Calculated properties

When EuO16Pd2S4 [C2/m, No. 12] is calculated with DFT (r2SCAN), the average Eu Bader charge is 2.27 e, the average Pd Bader charge is 1.17 e, the average S Bader charge is 4.08 e and the average O Bader charge is -1.31 e.

We ran DFT (r2SCAN) on Sr3MgIr8 [R3m] and found that its average Sr Bader charge is 1.32 e, its average Mg Bader charge is 1.65 e and its average Ir Bader charge is -0.70 e.

We ran DFT (r2SCAN) on Mn3P2Pd [Pmc21, No. 26] and found that its average Mn Bader charge is 0.87 e, its average Pd Bader charge is -0.40 e and its average P Bader charge is -1.10 e.

We ran DFT (r2SCAN) on B4GaTi3 [Pmmm, No. 47] and found that its average Ti Bader charge is 1.41 e, its average Ga Bader charge is -0.59 e and its average B Bader charge is -0.91 e.

When CaIr4P3 [P4/mmm, No. 123] is calculated with DFT (r2SCAN), the average Ca Bader charge is 1.40 e, the average Ir Bader charge is -0.35 e and the average P Bader charge is 0.00 e.

We ran r2SCAN+U on GaUBr5 [C2/c] and found that its average Ga Bader charge is 0.74 e, its average U Bader charge is 2.25 e and its average Br Bader charge is -0.60 e.

When AgRh3Y4 [P4/mmm, No. 123] is calculated with DFT (r2SCAN), the average Y Bader charge is 1.60 e, the average Rh Bader charge is -1.73 e and the average Ag Bader charge is -1.23 e.

We ran r2SCAN+rVV10 on C2H6MnO6P2 [P-1, No. 2] and found that its average Mn Bader charge is 1.61 e, its average H Bader charge is 0.26 e, its average C Bader charge is -0.68 e, its average P Bader charge is 3.66 e and its average O Bader charge is -1.52 e.

When BFeO3 [P63/mmc, No. 194] is calculated with r2SCAN+U, the average Fe Bader charge is 2.01 e, the average B Bader charge is 2.44 e and the average O Bader charge is -1.48 e.

We ran DFT (r2SCAN) on monoclinic As2Co and found that its average Co Bader charge is 0.14 e and its average As Bader charge is -0.07 e.

When Au2Sn3 [C2/m] is calculated with DFT (r2SCAN), the average Au Bader charge is -0.93 e and the average Sn Bader charge is 0.62 e.

We ran DFT (r2SCAN) on LaAgAl2 [Cmcm] and found that its average La Bader charge is 1.47 e, its average Ag Bader charge is -2.11 e and its average Al Bader charge is 0.32 e.

When GaTiV4 [Cmmm, No. 65] is calculated with DFT (r2SCAN), the average Ti Bader charge is 0.89 e, the average V Bader charge is 0.05 e and the average Ga Bader charge is -1.07 e.

When NiPtSc2 [Fm-3m, No. 225] is calculated with DFT (r2SCAN), the average Sc Bader charge is 1.60 e, the average Ni Bader charge is -1.04 e and the average Pt Bader charge is -2.15 e.

We ran DFT (r2SCAN) on Zn2InGa8 [Cm] and found that its average Zn Bader charge is 0.02 e, its average In Bader charge is 0.29 e and its average Ga Bader charge is -0.04 e.

When Nb2SnV [P42/mmc, No. 131] is calculated with DFT (r2SCAN), the average Nb Bader charge is 0.31 e, the average V Bader charge is 0.44 e and the average Sn Bader charge is -1.07 e.

We ran DFT (r2SCAN) on Cu3PtSn4Sr2 [P-4m2, No. 115] and found that its average Sr Bader charge is 1.41 e, its average Pt Bader charge is -1.24 e, its average Cu Bader charge is -0.39 e and its average Sn Bader charge is -0.10 e.

We ran DFT (r2SCAN) on OS3Sc8 [R-3m, No. 166] and found that its average Sc Bader charge is 0.92 e, its average O Bader charge is -1.57 e and its average S Bader charge is -1.92 e.

We ran DFT (r2SCAN) on Al7LaZn5 [Imm2, No. 44] and found that its average La Bader charge is 1.27 e, its average Zn Bader charge is -0.62 e and its average Al Bader charge is 0.26 e.

We ran DFT (r2SCAN) on Ru6Ta5Zr [P2/m, No. 10] and found that its average Zr Bader charge is 1.59 e, its average Ta Bader charge is 1.16 e and its average Ru Bader charge is -1.23 e.

When AlBr3NS [P21/c, No. 14] is calculated with r2SCAN+rVV10, the average Al Bader charge is 2.40 e, the average N Bader charge is -1.56 e, the average S Bader charge is 1.40 e and the average Br Bader charge is -0.74 e.

When Zr3As2P [Immm] is calculated with DFT (r2SCAN), the average Zr Bader charge is 1.70 e, the average As Bader charge is -1.61 e and the average P Bader charge is -1.88 e.

When Pd6AgSb [P4/mmm] is calculated with DFT (r2SCAN), the average Pd Bader charge is -0.14 e, the average Ag Bader charge is 0.15 e and the average Sb Bader charge is 0.72 e.

When As3AuLa8Te4 [R-3m, No. 166] is calculated with r2SCAN+rVV10, the average La Bader charge is 1.58 e, the average Au Bader charge is -1.81 e, the average As Bader charge is -1.80 e and the average Te Bader charge is -1.36 e.

When At2Te2Th [C2/m, No. 12] is calculated with r2SCAN+rVV10, the average Th Bader charge is 2.00 e, the average Te Bader charge is -0.46 e and the average At Bader charge is -0.54 e.

We ran r2SCAN+U on FMoO4P [C2/m, No. 12] and found that its average Mo Bader charge is 2.55 e, its average P Bader charge is 3.91 e, its average O Bader charge is -1.44 e and its average F Bader charge is -0.71 e.

We ran DFT (r2SCAN) on Ir3Rh3Ta2 [Pmmm, No. 47] and found that its average Ta Bader charge is 1.70 e, its average Rh Bader charge is -0.40 e and its average Ir Bader charge is -0.73 e.

We ran r2SCAN+rVV10 on Cu2ZnSnTe3Se [Cm] and found that its average Cu Bader charge is 0.26 e, its average Zn Bader charge is 0.62 e, its average Sn Bader charge is 0.87 e, its average Te Bader charge is -0.44 e and its average Se Bader charge is -0.71 e.

When Ga3La4Pd [Pmm2, No. 25] is calculated with DFT (r2SCAN), the average La Bader charge is 1.24 e, the average Pd Bader charge is -1.44 e and the average Ga Bader charge is -1.18 e.

We ran DFT (r2SCAN) on MnNi2Pt9 [P4/mmm, No. 123] and found that its average Mn Bader charge is 1.13 e, its average Ni Bader charge is 0.54 e and its average Pt Bader charge is -0.25 e.

We ran DFT (r2SCAN) on Cu2MgSc [Fm-3m, No. 225] and found that its average Sc Bader charge is 1.50 e, its average Mg Bader charge is 1.54 e and its average Cu Bader charge is -1.52 e.

When Ba2InZn7 [P-4m2, No. 115] is calculated with DFT (r2SCAN), the average Ba Bader charge is 1.22 e, the average Zn Bader charge is -0.32 e and the average In Bader charge is -0.21 e.